Calculated properties

## Ga2AlPSb2 [No. 119]
WC results
DOS within ~0.2 eV of EF: 0.373 states/eV per atom